Relaxed structures from a DFT study of interstitial Ru in Zn4SeS3 (P-43m)

They can include metastable forms and reference structures, such as a clean host or a free molecule. Learned potentials proposed many of the starting structures, and made any amorphous part.

A periodic cell (RuS18Se6Zn24, charge +2), relaxed in r2SCAN with forces of up to 0.10 eV/Å left:
49
Lattice="-5.4591 -5.4591 5.4591 -5.4591 5.4591 5.4591 -5.4591 0 -10.9182" pbc="T T T"
S -8.18 0.011 -8.147
Zn -6.868 1.423 -6.828
S -8.172 -2.834 -5.451
Se -5.46 0.018 -5.459
S -8.175 2.877 -5.45
Se -10.9 0.009 -5.439
Zn -9.481 1.414 -4.082
Zn -6.818 -1.408 -4.034
Zn -12.33 -1.342 -4.021
Zn -9.664 -3.893 -3.904
S -10.822 2.824 -2.81
S -5.42 -2.686 -2.708
S -8.177 0.013 -2.744
S -2.671 -0.001 -2.694
S -10.978 -2.632 -2.634
S -13.674 0.035 -2.592
S -5.356 2.634 -2.634
Zn -12.127 1.557 -1.535
Zn -6.791 -4.008 -1.4
Zn -9.476 -1.369 -1.379
Zn -4.01 -1.382 -1.369
Zn -9.488 4.122 -1.412
Zn -6.85 1.356 -1.35
S -8.188 -2.737 -0.011
Se -16.322 0.031 0.002
Ru -13.632 0.019 0.01
Se -10.946 0.031 0.021
Se -5.44 -0.032 0.018
S -8.205 2.741 -0.039
Zn -9.453 -4.104 1.408
Zn -6.877 -1.387 1.396
Zn -1.414 -1.366 1.414
Zn -4.039 1.369 1.385
Zn -9.506 1.47 1.437
Zn -6.887 4.075 1.365
Zn -12.105 -1.544 1.553
S -13.592 0.03 2.615
S -5.47 -2.692 2.732
S -8.216 -0.001 2.716
S -5.543 2.644 2.655
Zn -4.253 3.934 3.917
Zn -6.847 -3.988 4.048
Zn -9.469 -1.389 4.104
Zn -4.077 -1.414 4.061
Zn -6.898 1.36 4.079
S -8.152 -2.713 5.516
Se -10.901 0.003 5.468
S -8.161 2.728 5.5
Zn -9.557 1.451 6.883

A periodic cell (RuS18Se6Zn24, charge +4, atomic moments summing to 1.7 μB), relaxed in r2SCAN:
49
Lattice="-5.4591 -5.4591 5.4591 -5.4591 5.4591 5.4591 -5.4591 0 -10.9182" pbc="T T T"
S -8.18 -0.003 -8.177
Zn -6.875 1.38 -6.845
S -8.188 -2.846 -5.464
Se -10.908 0.005 -5.455
Se -5.469 0.004 -5.464
S -8.187 2.871 -5.462
Zn -9.5 1.377 -4.074
Zn -6.807 -1.403 -4.015
Zn -9.659 -3.855 -3.874
S -10.816 2.833 -2.842
S -5.435 -2.691 -2.702
S -8.194 -0.007 -2.743
S -2.672 -0.017 -2.696
S -11.013 -2.634 -2.628
S -13.698 0.033 -2.585
S -5.354 2.6 -2.615
Zn -12.165 1.614 -1.592
Zn -6.789 -3.992 -1.372
Zn -9.481 -1.394 -1.402
Zn -4.008 -1.384 -1.373
Zn -6.892 1.346 -1.357
Zn -9.51 4.102 -1.406
S -8.219 -2.74 -0.013
Se -16.246 0.027 -0.033
Ru -13.641 0.015 -0.008
Se -11.041 0.017 0.029
Se -5.459 -0.04 -0.002
S -8.234 2.723 -0.045
Zn -9.463 -4.126 1.405
Zn -6.912 -1.383 1.378
Zn -1.434 -1.386 1.396
Zn -4.033 1.348 1.358
Zn -6.908 4.057 1.356
Zn -9.513 1.486 1.454
Zn -12.136 -1.607 1.6
S -13.595 0.027 2.583
S -5.566 2.603 2.618
S -5.479 -2.69 2.7
S -8.249 -0.018 2.694
Zn -4.239 3.852 3.859
Zn -6.864 -3.975 4.005
Zn -4.108 -1.402 4.014
Zn -9.471 -1.405 4.107
Zn -6.915 1.331 4.055
S -8.143 -2.737 5.504
Se -10.919 -0.024 5.458
S -8.153 2.719 5.472
Zn -9.589 1.468 6.827
Zn -6.867 -1.358 6.866

A periodic cell (RuS18Se6Zn24, atomic moments summing to 1.9 μB), relaxed in r2SCAN with forces of up to 0.10 eV/Å left:
49
Lattice="-5.4591 -5.4591 5.4591 -5.4591 5.4591 5.4591 -5.4591 0 -10.9182" pbc="T T T"
Zn -6.872 1.374 -6.857
S -8.187 -2.665 -5.463
Se -5.44 0.003 -5.471
S -8.188 2.677 -5.46
Zn -6.836 -1.384 -4.066
Zn -9.502 1.372 -4.063
Zn -9.608 -3.963 -3.986
S -10.879 2.772 -2.779
S -10.952 -2.689 -2.684
S -5.45 -2.718 -2.729
S -8.172 -0.006 -2.727
S -2.725 -0.007 -2.735
S -5.418 2.687 -2.694
Zn -12.224 1.504 -1.476
Zn -6.847 -4.041 -1.401
Zn -9.486 -1.394 -1.388
Zn -4.054 -1.399 -1.404
Zn -6.867 1.383 -1.384
Zn -9.494 4.071 -1.402
S -8.179 -2.732 0.009
Ru -13.648 0.02 -0.005
Se -10.845 0.016 0.002
Se -5.458 -0.012 -0.002
Se -0.073 0.013 -0.005
S -8.175 2.734 -0.002
Zn -9.496 -4.077 1.387
Zn -6.861 -1.399 1.403
Zn -1.433 -1.395 1.388
Zn -9.5 1.423 1.418
Zn -4.05 1.382 1.381
Zn -6.86 4.077 1.381
Zn -12.218 -1.48 1.463
S -5.467 -2.719 2.729
S -8.192 -0.008 2.731
S -2.744 -0.004 2.725
S -5.498 2.685 2.691
S -13.629 0.008 2.759
Zn -6.877 -4.037 4.041
Zn -4.161 3.976 3.996
Zn -9.515 -1.384 4.078
Zn -4.081 -1.383 4.063
Zn -6.88 1.381 4.07
S -8.196 2.726 5.448
S -8.198 -2.725 5.462
Se -10.917 0.012 5.458
Se -5.476 0.003 5.468
Zn -6.881 -1.385 6.863
Zn -9.529 1.417 6.861
S -8.203 0.013 8.16

A periodic cell (RuS18Se6Zn24, charge -2), relaxed in r2SCAN with forces of up to 0.16 eV/Å left:
49
Lattice="-5.4591 -5.4591 5.4591 -5.4591 5.4591 5.4591 -5.4591 0 -10.9182" pbc="T T T"
Zn -6.876 1.38 -6.966
S -8.262 -2.739 -5.572
S -8.236 2.699 -5.61
Se -5.518 -0.02 -5.532
Se -10.811 -5.39 -5.389
Zn -9.628 1.526 -4.166
Zn -7.025 -1.352 -4.118
Zn -4.08 1.292 -4.099
Zn -8.723 -3.474 -3.263
S -11.029 -2.738 -2.827
S -8.28 0.258 -2.835
S -11.06 2.715 -2.78
S -5.459 2.67 -2.765
S -2.674 0.012 -2.738
Ru -7.208 -2.244 -1.735
Zn -9.582 -1.346 -1.589
Zn -4.013 -1.388 -1.431
Zn -12.417 1.378 -1.437
Zn -6.892 1.43 -1.43
Zn -9.622 3.917 -1.395
Se -10.992 -0.02 -0.073
Se -5.496 -0.019 -0.033
S -8.219 2.669 0.011
S -8.416 -2.549 0.232
Zn -12.314 -1.545 1.281
Zn -1.384 -1.316 1.298
Zn -6.897 -1.398 1.434
Zn -9.577 1.299 1.367
Zn -4.092 1.398 1.359
Zn -6.92 3.981 1.419
S -10.686 2.902 2.53
S -5.484 -2.745 2.689
S -13.714 -0.358 2.656
S -2.785 -0.017 2.663
S -5.499 2.682 2.731
S -8.213 0.014 2.768
Zn -9.508 -1.484 3.99
Zn -4.094 -1.42 3.999
Zn -12.34 0.93 4.049
Zn -4.158 4.107 4.045
Zn -6.761 -4.15 4.084
Zn -6.904 1.395 4.083
S -8.196 -2.799 5.383
Se -5.498 -0.028 5.421
Se -10.858 -0.181 5.513
S -8.207 2.742 5.459
Zn -6.928 -1.435 6.791
Zn -9.554 1.407 6.813
S -8.248 -0.028 8.118

A periodic cell (RuS18Se6Zn24, charge -4), relaxed in r2SCAN with forces of up to 0.17 eV/Å left:
49
Lattice="-5.4591 -5.4591 5.4591 -5.4591 5.4591 5.4591 -5.4591 0 -10.9182" pbc="T T T"
Zn -6.898 1.216 -6.814
S -8.23 -2.71 -5.571
Se -5.329 -0.199 -5.635
S -8.309 2.621 -5.606
Se -10.856 -5.424 -5.371
Zn -4.045 1.235 -4.183
Zn -6.705 -1.53 -4.125
Zn -9.616 1.353 -4.096
Zn -8.966 -3.06 -3.271
S -7.955 0.245 -3.04
S -11.061 2.617 -2.766
S -11.256 -2.748 -2.711
S -2.657 -0.047 -2.716
Zn -7.236 2.019 -1.892
Ru -7.662 -1.63 -1.782
Zn -9.141 3.705 -1.826
Zn -4.02 -1.385 -1.37
Zn -12.422 1.335 -1.382
Zn -9.92 -1.302 -1.298
Se -5.524 0.013 -0.116
S -7.979 -2.9 0.203
Se -11.229 -0.051 0.184
S -8.164 2.634 0.164
Zn -9.499 1.195 1.334
Zn -4.117 1.298 1.324
Zn -6.758 -1.427 1.391
Zn -6.847 4.02 1.405
Zn -12.826 -1.762 1.745
S -10.663 -2.753 2.6
S -13.772 0.22 2.635
S -5.419 -2.797 2.736
S -8.103 -0.062 2.733
S -2.791 -0.077 2.661
S -10.629 2.644 2.717
S -5.443 2.683 2.707
Zn -12.288 1.412 3.888
Zn -9.453 -1.464 4.001
Zn -4.071 -1.433 4.026
Zn -6.861 1.392 4.036
Zn -6.791 -4.158 4.088
Zn -4.159 4.074 4.087
S -8.213 -2.818 5.413
Se -10.92 -0.086 5.367
Se -5.549 -0.093 5.429
S -8.181 2.684 5.462
Zn -7.016 -1.447 6.832
Zn -9.58 1.348 6.784
Zn -6.829 4.053 6.804
S -8.298 -0.03 8.143

A periodic cell (RuS18Se6Zn24, charge -3, atomic moments summing to 0.7 μB), relaxed in r2SCAN with forces of up to 0.13 eV/Å left:
49
Lattice="-5.4591 -5.4591 5.4591 -5.4591 5.4591 5.4591 -5.4591 0 -10.9182" pbc="T T T"
Zn -6.902 1.352 -6.941
S -8.27 -2.748 -5.65
S -8.239 2.72 -5.624
Se -5.564 -0.056 -5.486
Se -10.827 -5.379 -5.386
Zn -4.09 1.267 -4.085
Zn -9.605 1.577 -4.15
Zn -7.091 -1.433 -4.044
Zn -8.712 -3.437 -3.262
S -11.101 -2.759 -2.811
S -8.273 0.344 -2.816
S -11.075 2.728 -2.784
S -5.441 2.693 -2.776
S -2.676 0.006 -2.712
Ru -7.177 -2.294 -1.694
Zn -9.528 -1.412 -1.642
Zn -12.411 1.365 -1.458
Zn -4.028 -1.412 -1.39
Zn -6.893 1.513 -1.434
Zn -9.645 3.913 -1.373
Se -10.965 -0.034 -0.101
Se -5.496 0.032 -0.048
S -8.215 2.701 0.033
S -8.434 -2.576 0.278
Zn -12.306 -1.54 1.272
Zn -1.398 -1.305 1.311
Zn -4.118 1.443 1.333
Zn -6.864 -1.434 1.367
Zn -9.555 1.288 1.366
Zn -6.915 3.982 1.456
S -13.745 -0.4 2.643
S -2.813 0.007 2.636
S -10.62 2.873 2.559
S -5.478 -2.746 2.675
S -8.171 0.002 2.747
S -5.489 2.699 2.766
Zn -9.471 -1.482 3.966
Zn -4.088 -1.405 3.971
Zn -12.363 0.877 4.017
Zn -6.762 -4.135 4.073
Zn -6.902 1.389 4.086
S -8.176 -2.777 5.38
Se -5.472 -0.009 5.434
Se -10.86 -0.218 5.498
S -8.197 2.73 5.478
Zn -6.922 -1.417 6.802
Zn -9.587 1.4 6.785
S -8.262 -0.015 8.093
Zn -9.608 -1.317 9.509

A periodic cell (RuS18Se6Zn24, charge -1, atomic moments summing to 0.9 μB), relaxed in r2SCAN with forces of up to 0.20 eV/Å left:
49
Lattice="-5.4591 -5.4591 5.4591 -5.4591 5.4591 5.4591 -5.4591 0 -10.9182" pbc="T T T"
Zn -6.909 1.383 -6.972
S -8.254 -2.744 -5.568
Se -5.491 0.011 -5.564
S -8.239 2.684 -5.578
Se -10.813 -5.389 -5.378
Zn -6.969 -1.354 -4.226
Zn -4.126 1.303 -4.057
Zn -9.602 1.471 -4.138
Zn -8.746 -3.461 -3.301
S -11.019 -2.742 -2.817
S -2.687 0.015 -2.753
S -8.247 0.141 -2.793
S -11.031 2.693 -2.776
S -5.476 2.689 -2.76
Ru -7.205 -2.201 -1.733
Zn -9.684 -1.359 -1.525
Zn -12.425 1.367 -1.465
Zn -4.006 -1.384 -1.429
Zn -6.877 1.418 -1.42
Zn -9.612 3.931 -1.417
Se -11.016 0.006 -0.039
Se -5.487 -0.019 -0.024
S -8.206 2.693 -0.012
S -8.398 -2.581 0.198
Zn -12.337 -1.535 1.29
Zn -1.374 -1.338 1.294
Zn -9.534 1.322 1.326
Zn -6.892 -1.389 1.45
Zn -4.084 1.398 1.374
Zn -6.898 3.99 1.419
S -10.72 2.894 2.52
S -5.492 -2.749 2.696
S -13.711 -0.299 2.657
S -2.78 -0.036 2.666
S -5.494 2.685 2.732
S -8.228 0.019 2.753
Zn -9.506 -1.477 4.005
Zn -4.108 -1.415 4.005
Zn -12.337 0.934 4.042
Zn -6.768 -4.155 4.094
Zn -6.895 1.393 4.075
Zn -4.165 4.103 4.063
S -8.2 -2.797 5.39
Se -5.497 -0.026 5.426
S -8.207 2.735 5.447
Se -10.862 -0.151 5.505
Zn -6.925 -1.429 6.787
Zn -9.547 1.417 6.822
S -8.255 -0.041 8.118

A periodic cell (RuS18Se6Zn24, charge +1, atomic moments summing to 0.9 μB), relaxed in r2SCAN with forces of up to 0.14 eV/Å left:
49
Lattice="-5.4591 -5.4591 5.4591 -5.4591 5.4591 5.4591 -5.4591 0 -10.9182" pbc="T T T"
Zn -6.848 1.318 -6.864
S -8.186 -2.58 -5.462
Se -5.394 -0.003 -5.473
S -8.188 2.604 -5.459
Zn -9.527 1.316 -4.054
Zn -9.6 -3.833 -4.022
Zn -6.813 -1.331 -4.031
S -10.851 2.778 -2.791
S -10.982 -2.683 -2.672
S -5.446 -2.694 -2.726
S -8.191 -0.005 -2.694
S -2.683 -0.004 -2.692
S -5.398 2.65 -2.674
S -13.686 0.024 -2.602
Zn -9.462 4.095 -1.452
Zn -6.831 -4.038 -1.432
Zn -9.528 -1.396 -1.381
Zn -4.033 -1.399 -1.384
Zn -6.864 1.373 -1.356
Zn -12.233 1.631 -1.442
S -8.195 -2.742 -0.017
Se -16.332 0.01 -0.01
Ru -13.647 0.005 -0.003
Se -10.962 0.014 0.005
Se -5.458 -0.03 -0.002
S -8.194 2.742 -0.021
Zn -9.456 -4.094 1.41
Zn -12.215 -1.614 1.45
Zn -6.883 -1.398 1.383
Zn -9.547 1.447 1.403
Zn -4.052 1.371 1.354
Zn -6.87 4.074 1.381
S -13.607 0.02 2.6
S -5.47 -2.693 2.724
S -8.233 -0.005 2.691
S -2.724 -0.004 2.693
S -5.518 2.649 2.67
Zn -4.104 -1.331 4.03
Zn -6.919 1.367 4.049
Zn -4.162 3.842 4.009
Zn -6.828 -4.011 4.056
Zn -9.506 -1.384 4.077
S -8.181 -2.716 5.478
Se -10.918 0.007 5.458
Se -5.522 -0.002 5.471
S -8.181 2.717 5.476
Zn -6.848 4.063 6.839
Zn -6.914 -1.363 6.912
Zn -9.546 1.42 6.89

A periodic cell (RuS18Se6Zn24, charge +3, atomic moments summing to 0.9 μB), relaxed in r2SCAN:
49
Lattice="-5.4591 -5.4591 5.4591 -5.4591 5.4591 5.4591 -5.4591 0 -10.9182" pbc="T T T"
S -8.171 0.008 -8.157
Zn -6.858 1.4 -6.83
Se -5.449 0.017 -5.451
S -8.171 -2.82 -5.445
Se -10.904 0.012 -5.439
S -8.175 2.864 -5.448
Zn -9.489 1.388 -4.067
Zn -12.325 -1.354 -4.035
Zn -6.799 -1.394 -4.007
Zn -9.661 -3.846 -3.897
S -10.814 2.833 -2.826
S -5.419 -2.69 -2.699
S -8.179 0.009 -2.729
S -2.663 -0.004 -2.675
S -10.988 -2.622 -2.618
S -13.681 0.033 -2.561
S -5.345 2.628 -2.62
Zn -12.143 1.616 -1.545
Zn -6.786 -3.993 -1.382
Zn -9.463 -1.382 -1.372
Zn -4.009 -1.381 -1.361
Zn -9.497 4.11 -1.401
Zn -6.848 1.358 -1.343
S -8.19 -2.739 -0.002
Se -16.277 0.035 0
Ru -13.635 0.017 0.006
Se -10.99 0.041 0.017
Se -5.443 -0.031 0.014
S -8.204 2.745 -0.041
Zn -9.442 -4.108 1.422
Zn -6.876 -1.38 1.39
Zn -1.422 -1.379 1.404
Zn -4.035 1.361 1.369
Zn -9.495 1.494 1.446
Zn -6.897 4.081 1.369
Zn -12.101 -1.583 1.563
S -13.597 0.032 2.579
S -5.552 2.63 2.636
S -5.47 -2.691 2.729
S -8.228 -0.002 2.698
Zn -4.248 3.868 3.913
Zn -6.857 -3.967 4.042
Zn -4.089 -1.401 4.045
Zn -9.463 -1.382 4.102
Zn -6.902 1.349 4.064
S -8.154 -2.712 5.515
Se -10.907 -0.004 5.465
S -8.151 2.72 5.489
Zn -9.575 1.471 6.854

A periodic cell (RuS18Se6Zn24, charge +1, atomic moments summing to 0.9 μB), relaxed in r2SCAN with forces of up to 0.15 eV/Å left:
49
Lattice="-5.4591 -5.4591 5.4591 -5.4591 5.4591 5.4591 -5.4591 0 -10.9182" pbc="T T T"
Zn -6.771 -1.333 -9.521
Zn -6.868 1.406 -6.855
S -8.21 -2.706 -5.463
S -8.2 2.732 -5.465
Se -5.515 -0.015 -5.428
Zn -9.565 -4.024 -4.098
Zn -9.55 1.413 -4.085
Zn -6.929 -1.367 -4.003
Zn -4.182 1.419 -4.032
S -2.708 0.077 -2.8
S -10.941 -2.725 -2.734
S -13.573 -0.031 -2.704
S -8.259 0.031 -2.711
S -10.93 2.729 -2.729
S -5.524 2.755 -2.675
S -5.52 -2.684 -2.597
Zn -7.118 -4.125 -1.442
Zn -9.621 -1.336 -1.403
Zn -3.86 -1.278 -1.43
Zn -12.312 1.433 -1.362
Zn -6.934 1.401 -1.383
Zn -9.579 4.038 -1.355
S -8.347 -2.703 0.014
Ru -5.492 -2.699 -0.014
Se -5.477 -0.009 -0.002
S -8.217 2.749 0.043
Se -10.956 0.046 0.069
Zn -12.358 -1.399 1.408
Zn -7.078 -1.282 1.447
Zn -4.013 1.395 1.378
Zn -6.857 4.089 1.385
Zn -9.582 1.469 1.468
S -5.439 -2.694 2.581
S -13.766 -0.037 2.697
S -2.695 0.016 2.695
S -5.427 2.753 2.664
S -8.245 0.085 2.792
Zn -6.834 -4.002 3.977
Zn -4.028 -1.379 3.987
Zn -6.764 1.424 4.029
Zn -9.545 -1.378 4.064
Se -5.451 -5.411 5.375
S -8.188 -2.718 5.409
Se -5.439 -0.025 5.415
Se -10.933 0.072 5.449
S -8.054 2.765 5.44
Zn -6.84 -1.415 6.817
Zn -9.294 1.338 6.872
Zn -9.509 -1.405 9.503

A periodic cell (RuS18Se6Zn24, charge +1, atomic moments summing to 0.9 μB), relaxed in r2SCAN with forces of up to 0.12 eV/Å left:
49
Lattice="-5.4591 -5.4591 5.4591 -5.4591 5.4591 5.4591 -5.4591 0 -10.9182" pbc="T T T"
S -8.232 0.017 -8.11
Zn -9.557 -1.432 -6.816
Zn -6.88 1.436 -6.825
S -8.179 -2.817 -5.451
Se -5.442 0.007 -5.497
Se -10.912 0.004 -5.399
S -8.173 2.856 -5.446
Zn -6.8 -1.434 -4.086
Zn -9.479 1.437 -4.073
Zn -9.733 -3.979 -3.986
Zn -12.346 -1.343 -3.972
S -8.12 0.018 -2.789
S -10.865 2.811 -2.792
S -2.72 -0.002 -2.718
S -10.945 -2.653 -2.645
S -13.685 0.032 -2.589
Zn -12.087 1.492 -1.455
Zn -9.466 4.111 -1.451
Zn -6.79 -4.039 -1.448
Zn -9.386 -1.386 -1.426
Zn -4.033 -1.393 -1.371
Zn -6.828 1.39 -1.391
S -8.141 -2.76 -0.024
Ru -13.634 0.024 0.011
Se -10.735 0.028 -0.01
Se -5.445 -0.008 0.011
Se -0.156 0.02 0.026
S -8.155 2.77 -0.048
Zn -9.473 -4.093 1.371
Zn -6.851 -1.4 1.392
Zn -1.506 -1.382 1.447
Zn -4.058 1.389 1.41
Zn -9.419 1.462 1.428
Zn -6.866 4.094 1.378
Zn -12.046 -1.45 1.46
S -13.588 0.024 2.614
S -8.162 -0.004 2.74
S -5.536 2.68 2.701
S -10.857 2.751 2.72
S -10.81 -2.777 2.78
S -5.496 -2.714 2.765
Zn -4.297 4.002 4.025
Zn -6.932 -3.996 4.066
Zn -9.476 -1.366 4.102
Zn -6.876 1.37 4.113
S -8.192 -2.684 5.536
Se -10.903 0.018 5.468
S -8.209 2.703 5.505
Zn -9.562 1.424 6.926

A periodic cell (RuS18Se6Zn24, charge -2), relaxed in r2SCAN with forces of up to 0.10 eV/Å left:
49
Lattice="-5.4591 -5.4591 5.4591 -5.4591 5.4591 5.4591 -5.4591 0 -10.9182" pbc="T T T"
Zn -6.881 -0.995 -9.492
Zn -6.856 1.514 -6.799
Zn -9.645 3.851 -6.73
Se -10.863 -5.351 -5.504
Se -5.473 0.01 -5.457
S -8.18 -2.738 -5.405
S -8.208 2.682 -5.326
Zn -6.827 -1.466 -4.073
Zn -9.518 1.235 -4.051
Zn -9.481 -4.015 -4.03
Ru -12.573 2.15 -3.803
S -10.899 -2.73 -2.715
S -8.114 -0.109 -2.691
S -2.763 0.014 -2.717
S -5.482 2.686 -2.702
S -13.746 -0.354 -2.622
S -10.637 2.439 -2.499
Zn -9.523 -1.416 -1.386
Zn -4.067 -1.4 -1.385
Zn -12.479 1.278 -1.404
Zn -6.892 1.367 -1.371
Zn -9.53 4.06 -1.377
S -8.187 -2.773 -0.024
Se -10.967 -0.078 0.023
Se -5.455 -0.002 0.017
S -8.199 2.696 0.039
Zn -9.527 -4.059 1.398
Zn -6.844 -1.465 1.368
Zn -9.55 1.335 1.382
Zn -4.125 1.513 1.393
Zn -6.918 4.04 1.431
Zn -12.343 -1.418 1.464
S -8.232 -0.121 2.646
S -5.52 -2.745 2.719
S -10.905 2.693 2.714
S -13.646 0.004 2.772
S -2.811 0.296 2.807
S -5.589 2.682 2.756
Zn -3.18 -2.075 3.174
Zn -6.883 -4.013 4.044
Zn -9.548 -1.409 4.062
Zn -6.879 1.229 4.053
Zn -12.263 1.37 4.08
S -8.424 2.43 5.185
S -8.215 -2.722 5.437
Se -5.407 -0.111 5.401
Se -10.946 -0.068 5.508
Zn -6.837 -1.371 6.835
Zn -9.512 1.273 7.028

A periodic cell (RuS18Se6Zn24, charge -1, atomic moments summing to 0.9 μB), relaxed in r2SCAN with forces of up to 0.14 eV/Å left:
49
Lattice="-5.4591 -5.4591 5.4591 -5.4591 5.4591 5.4591 -5.4591 0 -10.9182" pbc="T T T"
Zn -6.881 -1.409 -9.487
Zn -6.893 1.402 -6.838
Zn -9.494 4.038 -6.784
S -8.243 -2.753 -5.508
Se -5.502 -0.033 -5.473
Se -10.919 -0.05 -5.393
S -8.158 2.732 -5.395
Zn -9.557 -4.031 -4.06
Zn -6.951 -1.425 -4.108
Zn -12.354 -1.395 -3.991
Zn -9.534 1.418 -4.049
S -5.657 -2.772 -2.761
S -8.244 -0.04 -2.775
S -10.951 -2.734 -2.698
S -13.669 -0.014 -2.661
S -2.809 0.321 -2.711
S -10.96 2.708 -2.737
S -5.512 2.746 -2.747
Zn -6.887 1.34 -1.506
Zn -9.579 4.05 -1.457
Zn -6.976 -4.093 -1.413
Zn -4.319 -1.492 -1.374
Zn -9.634 -1.316 -1.355
Zn -12.276 1.335 -1.336
S -8.233 2.676 -0.207
S -8.245 -2.705 -0.044
Se -5.523 0.019 0.008
Se -0.049 0.023 -0.001
Se -10.835 0.118 0.106
Zn -6.865 3.994 1.111
Zn -9.625 -3.987 1.315
Zn -6.925 -1.403 1.382
Zn -12.271 -1.305 1.353
Zn -4.068 1.373 1.377
Zn -8.839 2.231 2.068
S -5.466 -2.679 2.715
S -13.721 -0.013 2.698
S -8.224 -0.041 2.725
S -2.737 0.006 2.736
S -5.319 2.6 2.885
Ru -7.401 3.824 3.457
Zn -9.545 -1.418 4.026
Zn -6.878 -3.925 4.086
Zn -4.077 -1.378 4.052
Zn -6.891 1.254 4.1
Se -10.914 0.03 5.405
S -8.228 -2.674 5.512
S -8.176 2.646 5.606
Zn -9.569 1.341 6.935

A periodic cell (RuS36Se12Zn48, charge +2), relaxed in r2SCAN:
97
Lattice="5.4591 10.9182 5.4591 5.4591 5.4591 -10.9182 -5.4591 10.9182 -5.4591" pbc="T T T"
Zn 1.221 17.94 -14.823
S -0.023 13.647 -13.626
Zn 4.062 12.272 -12.289
Zn 1.393 14.968 -12.349
Zn 4.012 23.199 -12.304
S 2.762 13.68 -10.954
Se 0.037 16.417 -10.956
Se -0.017 10.92 -10.9
S 2.74 19.112 -10.931
Zn 1.442 12.323 -9.584
Zn -1.39 15.014 -9.588
Zn 4 9.566 -9.533
Zn 6.866 12.321 -9.508
Zn 4.071 15.002 -9.511
Zn 1.416 17.795 -9.507
Zn 6.853 17.793 -9.519
Zn 4.072 20.457 -9.524
Zn 6.837 23.275 -9.487
S 0.097 13.742 -8.289
S 0.022 8.186 -8.202
S 2.705 10.958 -8.174
S 5.46 13.652 -8.2
S 2.754 16.411 -8.186
S 8.187 16.386 -8.186
S 5.458 19.125 -8.196
S 2.725 21.839 -8.199
S 5.358 8.284 -8.104
S -2.732 10.93 -8.052
Zn -1.212 12.475 -7.021
Zn 1.395 9.506 -6.887
Zn 4.071 12.345 -6.852
Zn 1.455 15.02 -6.855
Zn 6.842 14.982 -6.87
Zn 4.065 17.818 -6.851
Zn 1.399 20.446 -6.866
Zn 6.843 20.442 -6.869
Zn 4.002 6.856 -6.823
Zn 6.86 9.553 -6.808
Zn 4.027 23.217 -6.845
Se -0.017 5.494 -5.46
S -2.734 8.334 -5.452
Se -5.416 10.932 -5.451
Ru -2.729 10.93 -5.456
Se -0.045 10.943 -5.458
S -2.723 13.52 -5.462
S 2.728 13.66 -5.451
S 8.192 13.667 -5.47
Se -0.026 16.345 -5.484
Se 5.443 16.38 -5.471
S 8.189 19.112 -5.468
S 2.718 2.732 -5.447
S 2.707 8.222 -5.436
Se 5.457 10.953 -5.44
S 2.722 19.134 -5.437
Zn 1.444 6.816 -4.064
Zn 1.403 17.739 -4.111
Zn 6.863 17.753 -4.091
Zn 4.071 9.543 -4.047
Zn 6.865 12.339 -4.048
Zn 1.425 12.362 -4.019
Zn 9.504 14.948 -4.031
Zn -1.379 14.953 -4.037
Zn 4.06 15.001 -4.043
Zn 4.074 20.426 -4.027
Zn -1.206 9.377 -3.92
S -2.721 10.936 -2.863
S -0.093 19.029 -2.817
S 2.754 5.421 -2.724
S -2.736 5.486 -2.736
S 5.461 8.197 -2.732
S 2.735 10.935 -2.722
S 0.022 13.669 -2.717
S 5.455 13.661 -2.727
S -2.743 16.343 -2.743
S 2.729 16.419 -2.715
S 8.19 16.377 -2.733
S 0.096 8.112 -2.643
Zn 1.203 20.298 -1.538
Zn 1.388 4.035 -1.424
Zn 4.067 6.862 -1.422
Zn 1.45 9.55 -1.357
Zn 4.082 12.331 -1.382
Zn -1.374 12.353 -1.412
Zn 1.417 15.01 -1.388
Zn 6.837 14.981 -1.402
Zn 4.073 17.825 -1.413
Se 0.03 5.428 0.017
S 2.735 8.172 -0.005
Se -0.007 10.931 -0.016
Se 5.482 10.924 0.021
S 2.724 13.654 -0.005
Se 0.02 16.414 0.002
Zn 4.014 9.548 1.358
Zn 6.838 12.351 1.428
Zn 4.03 15.001 1.372
S 5.436 13.674 2.716
Zn 4.048 12.352 4.022
